Computed values

r²SCAN+rVV10 run on near-interface O dangling bond back-bonded to three Hf for amorphous HfO2 on monolayer MoS2, 1.4 Å into the amorphous HfO2 from interface 2, total charge 0, reaction: O-H + H′2 → O-H′ + HH′ (remark: one path at one site in one model; more than one step, with one saddle converged; not checked against measurements) finished: transition-state energy ETS referenced to the isolated neutral passivated dangling bond and H2(g) = 1.32 eV